Calculated properties

Ti5Ga4 (P63/mcm); LDA (VWN); DOS within ~0.4 eV of E_F 1.096 states/eV per atom
Al2 Co3 Pt3 (Fmmm), spins alternating (001) planes; WC; DOS within ~0.4 eV of E_F 1.136 states/eV per atom; maximum atom-resolved spin moment 1.164 μ_B
Mg2Mn3AlSe8 (R-3m); revPBE; DOS within ~0.4 eV of E_F 0.368 states/eV per atom; spin polarization near the Fermi level 66.76 %; maximum atom-resolved spin moment 3.678 μ_B
N2 Ta1 V1 (P-6), at 6 GPa; r2SCAN meta-GGA; DOS within ~0.4 eV of E_F 0.216 states/eV per atom
C1 N2 Ta3 (Imm2), +1% biaxial strain in the (001) plane; DFT (PBEsol); DOS within ~0.4 eV of E_F 0.231 states/eV per atom; E(ε) − E(0) 4.397 meV per atom; avg. in-plane stress (+ = tension) 6.099 GPa
MnFePtNi (Pmmm), +4.5% shear strain between [100] and [010]; DFT (PBEsol); DOS within ~0.4 eV of E_F 0.911 states/eV per atom; maximum atom-resolved spin moment 3.008 μ_B; E(ε) − E(0) 12.22 meV per atom; σ_shear 7.051 GPa
Chevrel-phase Mo6PbS8, +1.2% biaxial strain in the (0001) plane; GFN1-xTB (tight binding); DOS within ~0.4 eV of E_F 0.632 states/eV per atom; E(ε) − E(0) 2.726 meV per atom; avg. in-plane stress (+ = tension) 1.624 GPa
Re1 S5 Se3 W3 (P3m1); r2SCAN+D3(BJ)-ATM; DOS within ~0.4 eV of E_F 0.170 states/eV per atom; spin polarization near the Fermi level 49.46 %; maximum atom-resolved spin moment 0.547 μ_B
Mo6 Nd1 Te8 (R-3), on the lattice of NdMo6Se8; DFT (PBEsol); DOS within ~0.4 eV of E_F 0.565 states/eV per atom; spin polarization near the Fermi level 52.97 %; maximum atom-resolved spin moment 2.991 μ_B
Cd5 Li2 (P4/mbm), on the lattice of Li2Sn5; AM05 (remark: doubtful); DOS within ~0.4 eV of E_F 0.344 states/eV per atom
S3 Te1 Zr2 (Pmn21), -3% biaxial strain in the (010) plane; SCAN (remark: doubtful); DOS within ~0.4 eV of E_F 0.335 states/eV per atom
TaNbC2 (P-6), +0.75% uniaxial strain along [0001]; AM05; DOS within ~0.4 eV of E_F 0.569 states/eV per atom
Hf2ZrNbO8 (Pmm2), -0.75% uniaxial strain along [100]; DFT-LDA (remark: doubtful); DOS within ~0.4 eV of E_F 0.258 states/eV per atom
NbWSe4 (P-3m1); DFT (PBE); DOS within ~0.4 eV of E_F 0.385 states/eV per atom
Fe1 S6 Ta3 (P6322), no spin; r2SCAN meta-GGA; DOS within ~0.4 eV of E_F 0.316 states/eV per atom
Ta3NbS10 (Pm); DFT (PBE); DOS within ~0.4 eV of E_F 0.452 states/eV per atom